DFT results

| Compound | Space group | Method | DFT+Hubbard-I bandgap, when zero or bounded by a 4f state [eV] |
|---|---|---|---|
| double perovskite Cs$_2$NaCeCl$_6$ | - | PBEsol with Hubbard-I f levels | 3.7 |
| TbSc4S5 | I4/m | PBEsol with Hubbard-I f levels | 0.0 |
| Tm$_4$Ni$_2$InGe$_4$ | C2/m, #12 | PBEsol with Hubbard-I f levels | 0.0 |
| Yb$_3$Rh$_3$Ga$_8$ | Immm, #71 | PBEsol with Hubbard-I f levels | 0.0 |